Simulation summary

| Compound | Symmetry | Case | Method | Remark | Highest phonon wavenumber at q = 0 (without LO–TO splitting) [1/cm] |
|---|---|---|---|---|---|
| dititanium nitride | Pmmn | - | PBEsol | without LO-TO splitting | 648 |
| cadmium carbodiimide | I-42d | +0.75% biaxial strain in the (100) plane | PBEsol | without LO-TO splitting | 2059 |
| ZnZr<sub>5</sub> | P-62m | - | HSE06 | without LO-TO splitting | 210 |
| Ti<sub>3</sub>CO<sub>8</sub> | P1 | - | PBEsol | without LO-TO splitting | 1107 |